Computed values

With MS0, we obtain for Li3Ba2NbN4 (space group C2/c) (remark: doubtful: it includes the strain energy of another functional's geometry) a formation energy from the elements of -0.94 eV atom⁻¹. Calculations on Sr₂BeP₂ (space group Cmc2₁, orthorhombic) with HSE06 (remark: doubtful: it includes the strain energy of another functional's geometry) yield a formation energy from the elements of -1.00 eV atom⁻¹. Calculations on Ca₂GeS₄ (space group Fddd, orthorhombic) with PBEsol yield a formation energy from the elements of -1.39 eV atom⁻¹. With optB86b-vdW, we obtain for AgLiCdSiS4 (space group I-4) a formation energy from the elements of -0.81 eV atom⁻¹. Calculations on SrCa₂Zn₈Ga (space group R3̄m, rhombohedral) with HSE06 yield a formation energy from the elements of -0.26 eV atom⁻¹. With MACE-MPA-0 (machine-learned potential), we obtain for Hf₂FeIr₂CuGa₂ (space group P4̄m2, tetragonal) a formation energy from the elements of -0.57 eV atom⁻¹. Calculations on SrBeSbH (space group P3m1) with r²SCAN+D3(BJ)-ATM yield a formation energy from the elements of -0.75 eV atom⁻¹. With rev-vdW-DF2, we obtain for ordered Sn₀.₇₅Ge₀.₂₅O (space group P1, triclinic) a formation energy from the elements of -1.41 eV atom⁻¹. With PBEsol, we obtain for Sc5Pt4Ga (space group P4/mmm) a formation energy from the elements of -1.10 eV atom⁻¹. Calculations on CaZn₂GaAl (space group I4̄m2, tetragonal) with PBEsol yield a formation energy from the elements of -0.33 eV atom⁻¹. Calculations on InGaSe2 (space group P3m1) with PET-OMat-S+D3(BJ) (machine-learned potential) yield a formation energy from the elements of -0.50 eV atom⁻¹. Calculations on Y₅PtAu₄ (space group P4/mmm, tetragonal) with HSE06 (remark: doubtful: it includes the strain energy of another functional's geometry) yield a formation energy from the elements of -0.98 eV atom⁻¹.